Computed values

formula	case	method	remark	energy of the molecule beside the bond before it reacts (relative to the free gas and the empty glass) [eV]
borophosphosilicate glass (Si₂₈B₆P₄O₇₅, B:P:Si = 3:2:14)	reaction B-O + H2O → B-OH + H-O of one molecule with one B-O bond, at one 1.37 Å bond picked for a low transition state, with the attacked B bonded to 3 O, and the leaving O to 1 B and 1 Si at an angle of 123° to the bond	PBE0-D3(BJ) on r²SCAN+rVV10 geometries	not checked against measurements; the glass is a bond-switching model	-0.70
amorphous SiBCN network in which 8% of the atoms are hydrogen (simulation cell Si₂₈B₂₄N₅₄C₈H₁₀)	reaction Si-C + H2O → Si-OH + H-C of one molecule with one Si-C bond, at one 1.9 Å bond picked as typical, with the attacked Si bonded to 2 N and 2 C, and the leaving C to 2 B and 2 Si at angles of 95°, 115° and 130° to the bond	rev-vdW-DF2 on r²SCAN+rVV10 geometries	not checked against measurements; the glass is a bond-switching model; this glass's gap and easiest reactions may be those of defects	-0.17
amorphous SiCN:H with a hydrogen content of 39 at.% (simulation cell Si₃₆N₂₂C₂₈H₅₄)	reaction Si-CH3 + CH3OH → Si-OCH3 + CH4 of one molecule with one Si-CH3 bond, at one 1.87 Å bond picked for a low transition state, with the attacked Si bonded to 2 N and 2 C, and the leaving C to 3 H and 1 Si at angles of 109°, 110° and 114° to the bond	PBE0-D3(BJ) on r²SCAN+rVV10 geometries	not checked against measurements; the glass is a bond-switching model	-0.40
phosphosilicate glass (PSG) with P:Si = 1:8 (Si₃₂P₄O₇₄ model)	reaction Si-O + HCl → Si-Cl + H-O of one molecule with one Si-O bond, at one 1.63 Å bond picked for a low transition state, with the attacked Si bonded to 4 O, and the leaving O to 2 Si at an angle of 127° to the bond	r²SCAN on r²SCAN+rVV10 geometries	not checked against measurements; the glass is a bond-switching model	-0.11